Relaxed structures from a DFT study of these cases, among others:
- the reaction 1/2 H2(g) → H(surface) on Si(111), with one H on each top Si atom, after adsorbing 1.7 H per nm²
- the reaction H(g) → H(surface) on Si(111), with one H on each top Si atom, after adsorbing 1.7 H per nm²
- the removal of one surface atom as SiH(g) on Si(111), with one H on each top Si atom, after adsorbing 1.7 H per nm²
- the removal of one surface atom as SiH2(g) on Si(111), with one H on each top Si atom, after adsorbing 1.7 H per nm²
- the removal of one surface atom as SiH4(g) on Si(111), with one H on each top Si atom, after adsorbing 1.7 H per nm²
- the reaction 1/2 H2(g) → H(surface) on Si(111), with one H on each top Si atom, after adsorbing 3.5 H per nm²
- the reaction H(g) → H(surface) on Si(111), with one H on each top Si atom, after adsorbing 3.5 H per nm²
- the removal of one surface atom as SiH3(g) on Si(111), with one H on each top Si atom, after adsorbing 3.5 H per nm²

They can include metastable forms and reference structures, such as a clean host or a free molecule. Learned potentials proposed many of the starting structures, and made any amorphous part.

The starting surface (H18Si54), relaxed in r2SCAN+rVV10 with the first 27 atoms held:
72
Lattice="11.531 0 0 -5.7655 9.9861 0 0 0 30" pbc="T T F"
H 1.922 1.11 2
H 5.765 1.11 2
H 9.609 1.11 2
H 0 4.438 2
H 3.844 4.438 2
H 7.687 4.438 2
H -1.922 7.767 2
H 1.922 7.767 2
H 5.766 7.767 2
Si 1.922 1.11 3.496
Si 5.765 1.11 3.496
Si 9.609 1.11 3.496
Si 0 4.438 3.496
Si 3.844 4.438 3.496
Si 7.687 4.438 3.496
Si -1.922 7.767 3.496
Si 1.922 7.767 3.496
Si 5.766 7.767 3.496
Si 0 0 4.28
Si 3.844 0 4.28
Si 7.687 0 4.28
Si -1.922 3.329 4.28
Si 1.922 3.329 4.28
Si 5.766 3.329 4.28
Si -3.844 6.657 4.28
Si 0 6.657 4.28
Si 3.844 6.657 4.28
Si 0 0 6.629
Si 3.844 0 6.629
Si 7.687 0 6.629
Si -1.922 3.329 6.629
Si 1.922 3.329 6.629
Si 5.765 3.329 6.629
Si -3.844 6.657 6.629
Si 0 6.657 6.629
Si 3.843 6.657 6.629
Si 0 2.219 7.415
Si 3.844 2.219 7.415
Si 7.687 2.219 7.415
Si -1.922 5.548 7.416
Si 1.922 5.548 7.415
Si 5.765 5.548 7.415
Si -3.844 8.877 7.415
Si 0 8.877 7.415
Si 3.843 8.877 7.416
Si 0 2.219 9.766
Si 3.844 2.219 9.767
Si 7.687 2.219 9.766
Si -1.922 5.548 9.767
Si 1.922 5.548 9.767
Si 5.765 5.548 9.766
Si -3.844 8.877 9.766
Si 0 8.876 9.766
Si 3.844 8.877 9.767
Si 1.921 1.11 10.528
Si 5.765 1.109 10.528
Si 9.609 1.11 10.528
Si 0 4.438 10.528
Si 3.844 4.439 10.528
Si 7.686 4.438 10.528
Si -1.922 7.767 10.528
Si 1.922 7.767 10.528
Si 5.765 7.767 10.528
H 1.921 1.11 12.024
H 5.766 1.108 12.023
H 9.609 1.11 12.024
H 0 4.437 12.024
H 3.844 4.439 12.023
H 7.685 4.438 12.023
H -1.922 7.768 12.024
H 1.921 7.767 12.023
H 5.766 7.766 12.023

The surface at one coverage (H20Si54), relaxed in r2SCAN+rVV10 with the first 27 atoms held:
74
Lattice="11.531 0 0 -5.7655 9.9861 0 0 0 30" pbc="T T F"
H 1.922 1.11 2
H 5.765 1.11 2
H 9.609 1.11 2
H 0 4.438 2
H 3.844 4.438 2
H 7.687 4.438 2
H -1.922 7.767 2
H 1.922 7.767 2
H 5.766 7.767 2
Si 1.922 1.11 3.496
Si 5.765 1.11 3.496
Si 9.609 1.11 3.496
Si 0 4.438 3.496
Si 3.844 4.438 3.496
Si 7.687 4.438 3.496
Si -1.922 7.767 3.496
Si 1.922 7.767 3.496
Si 5.766 7.767 3.496
Si 0 0 4.28
Si 3.844 0 4.28
Si 7.687 0 4.28
Si -1.922 3.329 4.28
Si 1.922 3.329 4.28
Si 5.766 3.329 4.28
Si -3.844 6.657 4.28
Si 0 6.657 4.28
Si 3.844 6.657 4.28
Si 0.002 0.003 6.638
Si 3.843 0.002 6.63
Si 7.684 0.003 6.638
Si 1.922 3.329 6.63
Si 5.764 3.329 6.63
Si 9.609 3.314 6.618
Si 0.014 6.667 6.618
Si 3.843 6.656 6.638
Si 7.673 6.667 6.618
Si -1.922 5.549 7.319
Si -0.001 2.228 7.423
Si 3.843 2.22 7.422
Si 7.687 2.228 7.423
Si 1.915 5.546 7.423
Si 5.771 5.546 7.423
Si -3.838 8.874 7.423
Si -0.007 8.874 7.423
Si 3.843 8.878 7.418
H -1.923 5.55 8.817
Si -0.015 2.241 9.774
Si 3.843 2.221 9.774
Si 7.701 2.241 9.774
Si 1.897 5.552 9.774
Si 5.789 5.552 9.774
Si -3.835 8.857 9.774
Si -0.011 8.857 9.774
Si 3.843 8.879 9.768
Si 1.912 1.106 10.516
Si 5.774 1.106 10.515
Si 9.608 1.109 10.533
Si 3.843 4.451 10.515
Si 1.923 7.77 10.533
Si 5.762 7.77 10.532
Si 0.101 4.381 10.759
Si 7.585 4.382 10.759
Si -1.923 7.886 10.759
Si -1.923 5.55 11.218
H 1.903 1.101 12.011
H 5.783 1.101 12.011
H 9.608 1.111 12.028
H 3.843 4.461 12.011
H 1.922 7.77 12.028
H 5.763 7.77 12.028
H 0.619 4.083 12.133
H 7.067 4.083 12.133
H -1.922 8.484 12.133
H -1.922 5.55 12.716

The surface at one coverage (H22Si54), relaxed in r2SCAN+rVV10 with the first 27 atoms held:
76
Lattice="11.531 0 0 -5.7655 9.9861 0 0 0 30" pbc="T T F"
H 1.922 1.11 2
H 5.765 1.11 2
H 9.609 1.11 2
H 0 4.438 2
H 3.844 4.438 2
H 7.687 4.438 2
H -1.922 7.767 2
H 1.922 7.767 2
H 5.766 7.767 2
Si 1.922 1.11 3.496
Si 5.765 1.11 3.496
Si 9.609 1.11 3.496
Si 0 4.438 3.496
Si 3.844 4.438 3.496
Si 7.687 4.438 3.496
Si -1.922 7.767 3.496
Si 1.922 7.767 3.496
Si 5.766 7.767 3.496
Si 0 0 4.28
Si 3.844 0 4.28
Si 7.687 0 4.28
Si -1.922 3.329 4.28
Si 1.922 3.329 4.28
Si 5.766 3.329 4.28
Si -3.844 6.657 4.28
Si 0 6.657 4.28
Si 3.844 6.657 4.28
Si -0.003 0.005 6.631
Si 3.843 0.017 6.626
Si 7.689 0.005 6.63
Si 1.917 3.335 6.632
Si 5.769 3.335 6.632
Si 9.609 3.313 6.612
Si 3.843 6.644 6.646
Si -3.847 6.665 6.623
Si 0.002 6.665 6.623
Si -1.923 5.533 7.349
Si -0.004 2.228 7.422
Si 3.843 2.235 7.423
Si 7.69 2.228 7.422
Si 1.901 5.548 7.438
Si 5.785 5.548 7.438
Si -3.839 8.884 7.4
Si -0.006 8.885 7.4
Si 3.843 8.868 7.407
H -1.924 5.469 8.842
Si -3.859 8.918 9.74
Si 0.013 8.919 9.739
Si -0.017 2.218 9.773
Si 7.703 2.218 9.772
Si 3.842 2.257 9.774
Si 1.856 5.565 9.796
Si 5.829 5.565 9.796
Si 3.843 8.854 9.751
Si 1.912 1.133 10.506
Si 5.774 1.133 10.506
Si 9.608 1.073 10.527
Si 3.842 4.49 10.517
H -1.921 6.562 10.499
Si 1.905 7.786 10.533
Si 5.78 7.786 10.533
Si -1.923 8.034 10.668
Si 0.172 4.281 10.871
Si 7.513 4.281 10.871
Si -1.923 4.698 11.889
H 9.608 1.029 12.019
H 1.9 1.1 12
H 5.785 1.101 12
H 3.842 4.488 12.012
H 1.903 7.811 12.028
H 5.782 7.81 12.028
H 0.918 3.883 12.113
H 6.768 3.882 12.112
H -1.922 8.335 12.128
H -1.923 3.472 12.753
H -1.922 5.845 12.833

The surface at one coverage (H22Si54), relaxed in r2SCAN+rVV10 with the first 27 atoms held:
76
Lattice="11.531 0 0 -5.7655 9.9861 0 0 0 30" pbc="T T F"
H 1.922 1.11 2
H 5.765 1.11 2
H 9.609 1.11 2
H 0 4.438 2
H 3.844 4.438 2
H 7.687 4.438 2
H -1.922 7.767 2
H 1.922 7.767 2
H 5.766 7.767 2
Si 1.922 1.11 3.496
Si 5.765 1.11 3.496
Si 9.609 1.11 3.496
Si 0 4.438 3.496
Si 3.844 4.438 3.496
Si 7.687 4.438 3.496
Si -1.922 7.767 3.496
Si 1.922 7.767 3.496
Si 5.766 7.767 3.496
Si 0 0 4.28
Si 3.844 0 4.28
Si 7.687 0 4.28
Si -1.922 3.329 4.28
Si 1.922 3.329 4.28
Si 5.766 3.329 4.28
Si -3.844 6.657 4.28
Si 0 6.657 4.28
Si 3.844 6.657 4.28
Si 3.843 0.001 6.636
Si 7.684 0 6.626
Si -1.92 3.33 6.625
Si 1.923 3.329 6.63
Si 5.765 3.33 6.628
Si -3.843 6.655 6.634
Si 0.001 6.658 6.636
Si 3.843 6.657 6.63
Si -5.764 9.984 6.626
Si 0 2.217 7.41
Si 3.845 2.221 7.417
Si 7.688 2.221 7.406
Si -1.92 5.545 7.421
Si 1.922 5.547 7.42
Si 5.765 5.549 7.417
Si -3.845 8.874 7.42
Si -0.001 8.878 7.425
Si 3.842 8.877 7.41
Si 0.004 2.211 9.76
Si 3.844 2.219 9.768
Si 7.692 2.228 9.754
Si -1.915 5.418 9.768
Si 1.92 5.547 9.773
Si 5.765 5.551 9.769
Si -3.962 8.941 9.765
Si 0.109 8.949 9.774
Si 3.834 8.879 9.759
H -1.895 6.764 10.364
H -2.81 8.258 10.377
H -1.065 8.298 10.378
Si 9.607 1.111 10.526
Si 5.789 1.154 10.539
Si 0.023 4.398 10.54
Si 3.845 4.439 10.53
Si 7.669 4.415 10.539
Si 1.953 7.765 10.543
Si 5.719 7.769 10.538
Si 1.91 1.138 10.552
H 9.596 1.113 12.021
H 5.8 1.161 12.035
H 0.017 4.389 12.036
H 3.851 4.444 12.025
H 7.669 4.398 12.034
H 1.965 7.772 12.038
H 5.714 7.774 12.034
Si 1.922 1.09 12.89
H 2.994 0.175 13.363
H 0.617 0.601 13.403
H 2.174 2.447 13.441

The surface at one coverage (H24Si54), relaxed in r2SCAN+rVV10 with the first 27 atoms held:
78
Lattice="11.531 0 0 -5.7655 9.9861 0 0 0 30" pbc="T T F"
H 1.922 1.11 2
H 5.765 1.11 2
H 9.609 1.11 2
H 0 4.438 2
H 3.844 4.438 2
H 7.687 4.438 2
H -1.922 7.767 2
H 1.922 7.767 2
H 5.766 7.767 2
Si 1.922 1.11 3.496
Si 5.765 1.11 3.496
Si 9.609 1.11 3.496
Si 0 4.438 3.496
Si 3.844 4.438 3.496
Si 7.687 4.438 3.496
Si -1.922 7.767 3.496
Si 1.922 7.767 3.496
Si 5.766 7.767 3.496
Si 0 0 4.28
Si 3.844 0 4.28
Si 7.687 0 4.28
Si -1.922 3.329 4.28
Si 1.922 3.329 4.28
Si 5.766 3.329 4.28
Si -3.844 6.657 4.28
Si 0 6.657 4.28
Si 3.844 6.657 4.28
Si 3.84 0.002 6.623
Si 7.691 0.002 6.624
Si -1.924 3.33 6.638
Si 1.923 3.329 6.638
Si 5.766 3.331 6.629
Si 0 6.654 6.624
Si 3.845 6.657 6.63
Si 7.686 6.656 6.629
Si -5.766 9.985 6.638
Si -0.001 2.22 7.425
Si 3.852 2.214 7.415
Si 7.68 2.214 7.417
Si 5.766 5.548 7.42
Si -1.921 5.557 7.417
Si 1.921 5.556 7.418
Si -3.836 8.872 7.415
Si -0.001 8.877 7.377
Si 3.836 8.873 7.418
H -0.003 8.879 8.874
Si 0.001 2.219 9.78
Si 3.835 2.215 9.762
Si 7.693 2.216 9.764
Si -1.916 5.546 9.765
Si 1.917 5.543 9.766
Si 5.767 5.547 9.771
Si -3.846 8.887 9.761
Si 3.845 8.883 9.766
Si 9.607 1.11 10.543
Si 0 4.44 10.543
Si 3.829 4.428 10.502
Si 7.705 4.429 10.502
Si 5.766 7.785 10.502
Si 1.923 1.11 10.554
Si 5.763 1.451 10.832
Si -2.218 7.601 10.831
Si 2.206 7.602 10.822
H 0.941 8.331 11.03
H -0.96 8.331 11.073
H -0.002 9.983 11.078
H 9.597 1.108 12.039
H 3.817 4.422 11.998
H 7.72 4.421 11.997
H -0.003 4.45 12.039
H 5.765 7.796 11.997
H 5.763 2.117 12.17
H -2.792 7.268 12.17
H 2.756 7.285 12.174
Si 1.977 1.07 12.892
H 3.195 0.348 13.346
H 0.78 0.367 13.421
H 2.005 2.45 13.44

The surface at one coverage (H26Si54), relaxed in r2SCAN+rVV10 with the first 27 atoms held:
80
Lattice="11.531 0 0 -5.7655 9.9861 0 0 0 30" pbc="T T F"
H 1.922 1.11 2
H 5.765 1.11 2
H 9.609 1.11 2
H 0 4.438 2
H 3.844 4.438 2
H 7.687 4.438 2
H -1.922 7.767 2
H 1.922 7.767 2
H 5.766 7.767 2
Si 1.922 1.11 3.496
Si 5.765 1.11 3.496
Si 9.609 1.11 3.496
Si 0 4.438 3.496
Si 3.844 4.438 3.496
Si 7.687 4.438 3.496
Si -1.922 7.767 3.496
Si 1.922 7.767 3.496
Si 5.766 7.767 3.496
Si 0 0 4.28
Si 3.844 0 4.28
Si 7.687 0 4.28
Si -1.922 3.329 4.28
Si 1.922 3.329 4.28
Si 5.766 3.329 4.28
Si -3.844 6.657 4.28
Si 0 6.657 4.28
Si 3.844 6.657 4.28
Si 3.839 0.002 6.638
Si 7.684 0.004 6.623
Si 1.922 3.329 6.632
Si 5.76 3.346 6.628
Si 9.604 3.287 6.606
Si 0.005 6.646 6.613
Si -3.835 6.661 6.637
Si 3.843 6.667 6.63
Si -5.734 9.957 6.669
Si -1.914 5.504 7.331
Si 0 2.208 7.409
Si 3.85 2.223 7.413
Si 7.667 2.22 7.411
Si 1.925 5.553 7.411
Si 5.767 5.567 7.421
Si -0.003 8.869 7.372
Si 3.829 8.885 7.424
Si -3.793 8.854 7.528
H -0.017 8.869 8.865
Si -1.872 5.541 9.646
Si -0.044 2.26 9.753
Si 3.813 2.254 9.756
Si 7.675 2.314 9.755
Si 1.927 5.546 9.758
Si 5.758 5.624 9.772
Si 3.738 8.93 9.772
H -1.734 6.998 9.936
Si -3.899 8.96 9.932
Si 9.561 1.165 10.534
Si -0.008 4.466 10.51
Si 3.849 4.464 10.505
Si 7.717 4.544 10.49
Si 5.66 7.853 10.539
Si 1.867 1.225 10.582
Si 5.751 1.463 10.785
Si 2.075 7.629 10.786
H 0.736 8.245 10.893
H 0.026 9.977 10.886
Si -2.68 8.142 11.773
H -1.224 8.403 11.824
H 9.569 1.165 12.03
H -0.083 4.508 12.001
H 3.839 4.453 12
H 7.756 4.479 11.982
H 5.616 7.804 12.035
H -2.938 6.714 12.08
H 5.751 2.01 12.175
H 2.559 7.374 12.175
Si 1.874 1.59 12.903
H -3.32 8.906 12.881
H 1.599 3.033 13.129
H 3.197 1.278 13.499
H 0.819 0.796 13.581

The surface at one coverage (H26Si54), relaxed in r2SCAN+rVV10 with the first 27 atoms held:
80
Lattice="11.531 0 0 -5.7655 9.9861 0 0 0 30" pbc="T T F"
H 1.922 1.11 2
H 5.765 1.11 2
H 9.609 1.11 2
H 0 4.438 2
H 3.844 4.438 2
H 7.687 4.438 2
H -1.922 7.767 2
H 1.922 7.767 2
H 5.766 7.767 2
Si 1.922 1.11 3.496
Si 5.765 1.11 3.496
Si 9.609 1.11 3.496
Si 0 4.438 3.496
Si 3.844 4.438 3.496
Si 7.687 4.438 3.496
Si -1.922 7.767 3.496
Si 1.922 7.767 3.496
Si 5.766 7.767 3.496
Si 0 0 4.28
Si 3.844 0 4.28
Si 7.687 0 4.28
Si -1.922 3.329 4.28
Si 1.922 3.329 4.28
Si 5.766 3.329 4.28
Si -3.844 6.657 4.28
Si 0 6.657 4.28
Si 3.844 6.657 4.28
Si 3.834 0.009 6.613
Si 11.492 0.013 6.608
Si 1.922 3.328 6.631
Si 5.776 3.325 6.628
Si 3.855 6.644 6.629
Si -3.839 6.667 6.638
Si 0.001 6.655 6.637
Si 1.925 9.982 6.625
Si -1.931 3.372 6.667
Si -3.878 8.906 7.345
Si -0.01 2.222 7.403
Si 3.853 2.219 7.405
Si 7.688 2.204 7.422
Si 1.927 5.55 7.414
Si 5.782 5.54 7.422
Si -0.01 8.881 7.372
Si 3.834 8.857 7.417
Si -1.917 5.607 7.521
H -0.023 8.874 8.865
Si 0.017 2.142 9.744
Si 3.846 2.219 9.748
Si -3.831 8.927 9.664
Si 7.685 2.111 9.77
Si 1.942 5.499 9.758
Si 5.827 5.501 9.774
Si 3.914 8.815 9.765
Si -1.872 5.467 9.919
H -2.509 8.308 9.962
Si 9.63 1.04 10.535
Si 1.946 1.097 10.533
Si 0.067 4.319 10.537
Si 7.717 4.315 10.535
Si 3.869 4.421 10.504
Si 5.867 7.735 10.501
Si 5.727 1.327 10.79
Si 2.202 7.577 10.777
H 0.943 8.345 10.832
H -0.16 9.847 10.927
Si -1.91 6.915 11.782
H -1.03 8.105 11.774
H 9.634 1.058 12.031
H 0.144 4.266 12.028
H 7.66 4.299 12.031
H 3.848 4.41 12
H 5.832 7.785 11.993
H -3.29 7.334 12.139
H 5.744 1.899 12.17
H 2.636 7.317 12.182
Si 1.976 1.013 12.872
H -1.445 6.005 12.867
H 3.199 0.299 13.326
H 0.782 0.287 13.376
H 1.984 2.385 13.44

The surface at one coverage (H30Si54), relaxed in r2SCAN+rVV10 with the first 27 atoms held:
84
Lattice="11.531 0 0 -5.7655 9.9861 0 0 0 30" pbc="T T F"
H 1.922 1.11 2
H 5.765 1.11 2
H 9.609 1.11 2
H 0 4.438 2
H 3.844 4.438 2
H 7.687 4.438 2
H -1.922 7.767 2
H 1.922 7.767 2
H 5.766 7.767 2
Si 1.922 1.11 3.496
Si 5.765 1.11 3.496
Si 9.609 1.11 3.496
Si 0 4.438 3.496
Si 3.844 4.438 3.496
Si 7.687 4.438 3.496
Si -1.922 7.767 3.496
Si 1.922 7.767 3.496
Si 5.766 7.767 3.496
Si 0 0 4.28
Si 3.844 0 4.28
Si 7.687 0 4.28
Si -1.922 3.329 4.28
Si 1.922 3.329 4.28
Si 5.766 3.329 4.28
Si -3.844 6.657 4.28
Si 0 6.657 4.28
Si 3.844 6.657 4.28
Si 3.853 0.008 6.608
Si 7.692 0.006 6.639
Si 11.527 0 6.637
Si 1.931 3.337 6.608
Si 5.771 3.334 6.639
Si 9.606 3.329 6.637
Si 0.01 6.665 6.608
Si 3.849 6.663 6.639
Si 7.684 6.658 6.637
Si 0.015 2.231 7.373
Si 3.841 2.22 7.393
Si 7.687 2.222 7.447
Si 1.919 5.549 7.394
Si -1.906 5.559 7.372
Si 5.764 5.551 7.447
Si -3.828 8.888 7.373
Si -0.003 8.878 7.394
Si 3.843 8.879 7.447
H 0.057 2.254 8.862
H -1.865 5.583 8.862
H -3.787 8.912 8.862
Si 3.766 2.178 9.733
Si 1.845 5.507 9.733
Si -0.078 8.836 9.733
Si 7.61 2.179 9.809
Si 5.688 5.508 9.809
Si 3.766 8.836 9.809
H 2.525 1.462 10.165
H 0.603 4.791 10.165
H -1.319 8.12 10.165
Si 5.663 1.054 10.513
Si 3.741 4.383 10.512
Si 1.819 7.711 10.513
H -0.873 1.718 10.691
H -2.795 5.047 10.69
H -4.717 8.376 10.691
Si 9.369 0.975 10.798
Si 7.447 4.304 10.798
Si 5.525 7.633 10.798
H 5.658 1.051 12.007
H 3.737 4.379 12.007
H 1.816 7.709 12.007
Si 9.001 0.766 13.105
Si 7.082 4.096 13.105
Si 5.158 7.423 13.105
H 7.732 0.037 13.381
H 5.815 3.364 13.383
H 3.892 6.689 13.381
H 0.521 0.308 13.674
H -1.396 3.638 13.659
H -3.319 6.969 13.66
Si 8.881 2.915 14.011
Si 6.959 6.244 14.011
Si 5.031 9.569 14.015
H 8.783 2.858 15.497
H 6.859 6.186 15.497
H 4.923 9.507 15.5
